Simulation summary

HfO$_2$, tetragonal, S.G. P42/nmc, 3.12% of cation sites occupied by Ce, fully relaxed, single Hf$_{31}$CeO$_{64}$ SQS
functional: HSE06
remark: not checked against measurements
tr(ε$_∞$)/3: 4.51

w-AlN(0001) capacitor (Ir(111) electrodes, shorted, V = 0), thickness 8 cation planes, fcc-Ir strained in plane to the ferroelectric, atomically sharp interfaces, monodomain, plane index increasing along P
functional: r²SCAN+rVV10
remark: not checked against measurements
LDOS at E$_F$ (cation plane 7): 0.0055 per eV per cation
LDOS at E$_F$ (cation plane 8): 0.013 per eV per cation

gas-phase reaction MoO2(Me-amd)2 + H2 → MoO2H(Me-amd) + HMe-amd, Me-amd: N,N'-dimethylacetamidinato
functional: transition-state theory on PBE0-D3(BJ)
remark: not checked against measurements
log10 of the pseudo-first-order rate constant in s⁻¹ at 100 Pa of co-reactant and 200 °C: -8.0
log10 of the pseudo-first-order rate constant in s⁻¹ at 100 Pa of co-reactant and 300 °C: -6.0
log10 of the pseudo-first-order rate constant in s⁻¹ at 100 Pa of co-reactant and 400 °C: -4.6

Cl occupying the oxygen site in a-InGaZnO$_4$ cooled from the melt at 270 K/ps, 4-fold O site, pre-defect distances 1.87/1.98 Å to Zn and 2.08/2.22 Å to In
functional: HISS
remark: a learned potential made the glass; not checked against measurements; one site in one model; includes a lasting rearrangement of the glass
ΔE for filling V_O with ½Cl$_2$ (q = 0 → +1, E$_F$ = E$_{CBM}$, negative if favorable): -2.20 eV
ΔE for filling V_O with ½Cl$_2$ (q = +2 → +1, E$_F$ = E$_{CBM}$, negative if favorable): -3.68 eV

clean TiN(100), bis(cyclopentadienyl)dihydridomolybdenum adsorbed, 1.16 nm² slab cell, gas phase at 10 Pa
functional: transition-state theory on r²SCAN+rVV10
remark: not checked against measurements; crowded by its periodic images; the adsorbed molecule has a nearly broken bond
log₁₀ of the equilibrium fractional surface coverage of the undissociated molecule at 250 °C, reactions excluded: 0.0

alpha-quartz SiO2 (P3221), C on Si's site next to P on Si's site, charge +1, C1 symmetry, local vibrational mode: the 2nd highest of 4
functional: r2SCAN
remark: its lab check passed, but had no case like this
¹²C→¹³C isotope shift of the harmonic frequency for the defect's C atom: -38.5 cm^-1

gas-phase reaction [BH2(NH2)]2 → 2 BH2(NH2)
functional: ωB97M-V//PBE0-D3(BJ)
remark: not checked against measurements
Δ$_{diss}$H(298 K): 65.0 kJ mol⁻¹
G(products) − G(reactants) at 298 K and 1 bar: 11 kJ mol⁻¹
G(products) − G(reactants) at 500 K and 1 bar: -27 kJ mol⁻¹
G(products) − G(reactants) at 700 K and 1 bar: -65 kJ mol⁻¹

NHMe2/Pd(111) (bare surface), adsorbed as the whole molecule, 0.95 per square nanometre
functional: r²SCAN+rVV10
remark: this method missed its lab check
E$_{ads}$ (negative for stable adsorption): -1.46 eV

amorphous Si$_{28}$B$_6$P$_4$O$_{75}$ (BPSG, 3 B : 2 P : 14 Si), reaction B-O + H2O → B-OH + H-O of one molecule with one B-O bond, lowest value found among bonds of this type
functional: rev-vdW-DF2 on r²SCAN+rVV10 geometries
remark: barely checked against measurements; the glass is a bond-switching model; probably about 0.2 eV too low, to judge by coupled cluster on molecules
ΔE‡ (relative to the separated gas molecule and glass): 0.32 eV

single H atom adsorbed on Co(0001)
functional: RPBE
remark: not checked against measurements
energy of adsorption from the free atom (negative for stable adsorption): -2.690 eV

eta-MgZn$_2$, r2SCAN-relaxed structure
functional: HSE06 + Boltzmann transport with a constant relaxation time
remark: the same calculation in r2SCAN missed its lab check on Hall coefficients for a constant mean free path; a component's sign depends on the scattering that is assumed
ordinary R$_H$ at 295 K (H ∥ a, low-field limit, negative if electron-like): 8.67 ×10⁻¹⁰ m³/C
low-field ordinary Hall coeff. (295 K, B ∥ c, n-type negative): 3.41 ×10⁻¹⁰ m³/C
low-field ordinary Hall constant at 295 K, averaged over field directions (positive if hole-like): 6.92 ×10⁻¹⁰ m³/C

GeH(CF$_3$) + H⁻ channel of DEA to gaseous GeH$_2$(CF$_3$)
functional: PBE0-D3(BJ)//ωB97X-D3(BJ)
remark: not checked against measurements
0 K thermochemical limit for the reaction: 1.74 eV

the reaction SiH(CH3)2* → Si(CH3)2* + H* on Ir(111)
functional: harmonic transition-state theory on r²SCAN+rVV10//rev-vdW-DF2
remark: the same calculation in rev-vdW-DF2 missed its lab check on barriers; no saddle was found on the path
lg(k$_{fwd}$/s⁻¹) at 200 °C: 13.0
lg(k$_{fwd}$/s⁻¹) at 300 °C: 13.1
lg(k$_{fwd}$/s⁻¹) at 400 °C: 13.1
log10 of the backward rate constant in site⁻¹ s⁻¹ at 300 °C and unit coverages: 1.7

amorphous oxide of In and Ga in the atomic ratio 2:1, O atom (neighbours Ga at 1.92 Å (which has 4 O), Ga at 2.02 Å (4 O), In at 2.32 Å (6 O), In at 2.41 Å (7 O); 2.63 Å from the defect) at an O vacancy holding one H (charge +1; as H on metal; the missing O was bonded to 1 In and 2 Ga; nearest metals Ga at 2.1 Å, Ga at 2.5 Å, In at 3.1 Å, Ga at 3.2 Å and Ga at 3.6 Å)
functional: LAK ΔSCF on r²SCAN geometries
remark: not checked against measurements; a learned potential made the glass; without the cell's charged background, about 0.2 eV higher per unit of positive charge
ΔE$_B$(O 1s) with respect to the pristine-film O average: 0.16 eV

hexagonal pentatitanium trisilicide (#193)
functional: r2SCAN
remark: not checked against measurements
contribution of open sheets to the total Fermi surface area: 33 %
closed hole pocket share of the Fermi surface area: 55 %
relative Fermi surface area of closed electron-like pockets: 12 %

hydroxylated alpha-Al$_2$O$_3$ (0001) surface with 15.3 bridging OH groups per square nanometre, reaction O-H* + HfI4 → O-HfI3* + HI (first ligand exchange), 1.37 nm² slab cell
functional: rev-vdW-DF2//r²SCAN+rVV10
remark: r2SCAN+rVV10 missed its lab check on barriers; a lower path may exist
energy of the transition state above the separated reactants: -0.94 eV
reverse barrier from the adsorbed products: 0.80 eV

disordered RuO2 layer on Ru(0001), with 3.8 OH per nm² (a model of ruthenium's native oxide), reaction O-H* + SiMe3(NMe2) → O-SiMe3* + HNMe2 (SiMe3(NMe2) = (dimethylamino)trimethylsilane), 1.57 nm² cell, gas at 10 Pa
functional: transition-state theory on optB88-vdW//r²SCAN+rVV10
remark: not checked against measurements; its electronic state is in doubt; one patch of a glass that a learned potential made; other bonds change too; with estimated vibrations
k$_B$ T² d ln k$_{des}$/dT for the gaseous product at 250 °C: 1.35 eV
log10[k$_{des}$(product) (s⁻¹)] at 250 °C: 5.4

amorphous oxide of Ga and Zn in the atomic ratio 5:1, O vacancy (charge +1; the missing O was bonded to 3 Ga; nearest metals Ga at 1.9 Å, Ga at 2.1 Å, Ga at 2.4 Å, Ga at 2.4 Å and Ga at 3.2 Å)
functional: HSE06
remark: not checked against measurements; a learned potential made the glass
E(q) − [E(q+1) + E(q−1)]/2 (positive means charge state q is never stable): 1.40 eV

bare Mo(110) versus amorphous SiO2 with 4.1 OH per nm², initial uptake of Mo(CO)6 after the inhibitor pyridine (100 Pa; a layer with a one-molecule gap in each cell wherever it stays), precursor at 10 Pa
functional: transition-state theory on optB88-vdW//r²SCAN+rVV10 (no better than guessing on published processes)
remark: r2SCAN+rVV10 missed its lab check on sticking probabilities; first steps on ideal surfaces, not a film's selectivity; one patch of a glass that a learned potential made; the slab has a lower form; this approach missed its lab check on selectivity; uptake on Mo(110) is rough
log10 of the Mo(110)/SiO$_2$ uptake rate ratio at 150 °C: 4.0
log10 of the Mo(110)/SiO$_2$ uptake rate ratio at 250 °C: 3.0
log10 of the Mo(110)/SiO$_2$ uptake rate ratio at 350 °C: 2.0

Mo(110) (clean surface), reaction Mo(MeCp)(CO)2(NO) → Mo(MeCp)(CO)2(NO)* (between the inhibitors; Mo(MeCp)(CO)2(NO) = dicarbonyl(methylcyclopentadienyl)(nitrosyl)molybdenum) at a full inhibitor layer of (dimethylamino)trimethylsilane (bound by SiMe3(NMe2) → SiC5H14N* + ½ H2; 2.0 per nm²), 1.54 nm² slab cell, gas phase at 10 Pa
functional: transition-state theory on rev-vdW-DF2//r²SCAN+rVV10
remark: not checked against measurements; from a constrained structure, not a true saddle; the inhibitors move aside, over an unknown barrier; the top may be a constrained point on the way into the layer; with estimated vibrations
log10(r$_{net}$ / s⁻¹) per site at 150 °C, competing reactions neglected: -2.6
log10(r$_{net}$ / s⁻¹) per site at 250 °C, competing reactions neglected: -2.5
log10(r$_{net}$ / s⁻¹) per site at 350 °C, competing reactions neglected: -2.4

lone Ga atom on free-standing graphene with a V3 trivacancy
functional: RPBE on r²SCAN+rVV10 geometries
remark: the same calculation in r2SCAN+rVV10 missed its lab check; the path didn't fully converge
transition-state energy relative to the isolated atom, for passage through the sheet: -2.33 eV
energy at the top of the pass-through path measured from the adatom state on the pristine monolayer: -1.85 eV

polar orthorhombic HfO$_2$ (space group 29) with cation-site Lu at 6.25% and compensating O vacancies on 1.56% of the O sublattice, cell relaxed to zero stress, single Hf$_{30}$Lu$_2$O$_{63}$ SQS, all units switched together through Pbcm, oxygen penetrating the cation planes
functional: PBEsol
remark: the same calculation in r2SCAN+rVV10 missed its lab check; real films switch at far lower fields
forward intrinsic coercive field (maximum-slope estimate from the switching path): 19.0 MV/cm
intrinsic coercive field from the maximum slope of the switching path, backward: 18.4 MV/cm

amorphous Si$_3$N$_4$ with surface densities of 4.3 NH$_2$ and 4.3 NH per nm², reaction [C4H10O3Si]H* + Hf(NMe2)4 → [C4H10O3Si]Hf(NMe2)3* + HNMe2 (Hf(NMe2)4 = tetrakis(dimethylamido)hafnium) at a full inhibitor layer of butyltrihydroxysilane (bound by Si(nBu)(OH)3 + NH2* → SiC4H11O3* + NH3; 3.4 per nm²), lateral cell area: 1.16 nm²
functional: r²SCAN+rVV10
remark: one patch of a glass that a learned potential made; the slab has a lower form
length of the reacting H–N bond in the transition-state structure: 1.32 Å
length of the reacting Hf–O bond in the transition-state structure: 2.94 Å
length of the reacting O–H bond in the transition-state structure: 1.19 Å
length of the reacting Hf–N bond in the transition-state structure: 2.14 Å

isolated neutral Ga–Br atom pair, lowest-energy state found, with respect to the isolated atoms
functional: scalar-relativistic PBE0
remark: not checked against measurements
interaction energy ΔE$_{int}$ at 1.2 Å: 47.30 eV
interaction energy ΔE$_{int}$ at 1.3 Å: 29.87 eV
interaction energy ΔE$_{int}$ at 1.4 Å: 18.20 eV
interaction energy ΔE$_{int}$ at 1.5 Å: 10.34 eV
interaction energy ΔE$_{int}$ at 1.6 Å: 5.061 eV
interaction energy ΔE$_{int}$ at 1.8 Å: -0.799 eV

initially bare anatase TiO2(101), after replacing 5.2 O per nm² by 2 Br each, removal of one surface atom as TiBr4(g), 1.16 nm² cell
functional: RPBE//r²SCAN+rVV10
remark: not checked against measurements; a rebuilt layer, which a real surface needn't reach; an upper bound
energy cost of removal at the easiest site found, with any ligands abstracted from the surface: 0.52 eV

Si(100)-(2×1), with one F on each dimer atom, etch step (*Si)2(*SiF)Si• + CH3Cl(g) → (*Si)2(*SiF)SiCl + CH3(g) (the dangling bond taking Cl from CH3Cl), 1.18 nm² cell
functional: rev-vdW-DF2//r²SCAN+rVV10
remark: not checked against measurements
adsorption energy E$_{ads}$ before reaction (negative = exothermic): -0.37 eV
ΣE(isolated products) − ΣE(isolated reactants): -0.29 eV
energy of the adsorbed products relative to the separated reactants: -0.42 eV
desorption energy of the gas-phase product: 0.12 eV

4H-carborundum (#186), P substitutional on Si complexed with a vacant C site ($\mathrm{P_{Si}}$–$\mathrm{Va_{C}}$), 4H polytype, charge +2, spin 1/2, on the quasi-cubic site of C and the quasi-cubic site of Si, about C3v symmetry, nucleus: Si with 4 C at 1.87 to 1.88 Å, 5.16 Å from the atom with the most spin
functional: PBEsol on HSE06 geometries
net spin within the atom's Voronoi cell: 0.005 electrons

a-HfO$_2$ with a surface OH coverage of 6.7 per nm², reaction O-H* + Hf(NMe2)4 → O-Hf(NMe2)3* + HNMe2 (Hf(NMe2)4 = tetrakis(dimethylamido)hafnium) at a full inhibitor layer of chlorotrimethylsilane (bound by SiMe3Cl + H* → SiC3H9* + HCl; 2.5 per nm²), 1.19 nm² slab cell, gas phase at 10 Pa
functional: transition-state theory on ωB97M-V//r²SCAN+rVV10
remark: not checked against measurements; a surface atom is drawn up, over an unknown barrier; from a constrained structure, not a true saddle; one patch of a glass that a learned potential made; the true top may be higher; with estimated vibrations
Arrhenius activation energy E$_a$ with the adsorbed state as initial state, T = 250 °C: 1.70 eV
log10 of the rate constant from the adsorbed state in s⁻¹ at 250 °C: -6.5
lg(k$_{rev}$/s⁻¹), T = 250 °C: 3.0
log10 of the reactive sticking coefficient at 250 °C: -16.4

BN (F-43m), interstitial H, charge +1
functional: r2SCAN
remark: rough, as an atom is too loosely held to be harmonic
bond-stretching force constant k between H and its nearest N neighbor: 38.2 eV/Å²
bond-stretching force constant k between H and its nearest B neighbor: 5.3 eV/Å²
H–N stretching force constant for the 2nd nearest N atom: 2.6 eV/Å²
bond-stretching force constant between hydrogen and each of its 2nd to 3rd closest boron atoms: 3.8 eV/Å²

MoOBr$_2$(ads) → MoBr$_2$(ads) + O(ads) on Si-terminated tetragonal MoSi$_2$(112)
functional: RPBE//rev-vdW-DF2
activation energy from the adsorbed reactant: 0.27 eV

gaseous MoCp(NH2)2, name: diamido(cyclopentadienyl)molybdenum
functional: ωB97X-D3(BJ)
remark: a ground state's spin is unsure
shortest central atom–ligand distance d(Mo–C): 2.361 Å
longest Mo–C distance from the central atom to a ligand: 2.392 Å
center-to-ligand Mo-N separation: 1.989 Å
angle subtended at Mo by the cyclopentadienyl ring centre and the N atom: 136 deg
angle subtended at Mo by two N atoms: 88 deg

amorphous mixed oxide of indium, gallium and zinc in the atomic proportions 1:3:2, O atom (bonded to 3 Ga and 1 Zn; 3.21 Å from the defect) at interstitial H (charge +1; as a hydroxyl; nearest metals Zn at 2.4 Å, Zn at 2.5 Å, In at 2.6 Å, Ga at 2.6 Å and In at 2.7 Å)
functional: LAK on r²SCAN geometries
remark: such values missed their lab check; a learned potential made the glass
oxygen-17 quadrupolar coupling C_Q: 1.95 MHz